Computed values

1. Hg8S6SeTe [R3m], on the lattice of Cd8S6SeTe: r2SCAN meta-GGA average distance from each atom to its closest neighbor 2.574 Å, mean distance between the mercury site and the 4 closest atoms 2.599 Å
2. ordered InP$_{0.5}$As$_{0.5}$ [No. 156]: r2SCAN+SOC V/N 27.1 Å³ per atom
3. Co2FeAl [P4/mmm]: PET-OMat-S (machine-learned potential) incompressibility 182 GPa
4. Al$_{2}$In$_{4}$P$_{3}$Sb$_{3}$ [No. 156], -1.6% uniaxial strain along [11-20]: r2SCAN meta-GGA lowest zone-centre optic mode frequency (negative when imaginary) 26.64 cm-1
5. La2InSi [P4/mmm], on the lattice of La2InGa: PBEsol+D3(BJ) (remark: doubtful) average electron speed at the Fermi level 2.718 10⁵ m/s
6. CaYRh$_{2}$ intermetallic [No. 123]: r2SCAN meta-GGA (remark: doubtful) electronic density of states near the Fermi level (within about 0.2 eV) 0.405 states/eV per atom, average electron speed at the Fermi level 6.401 10⁵ m/s
7. Ca6SeS5 [P-62m]: mBJ hole effective mass (harmonic mean over directions) 0.638 mₑ
8. Mg4ZnO5 [C2/m]: PET-MAD-S 1.6 (machine-learned potential) incompressibility 162 GPa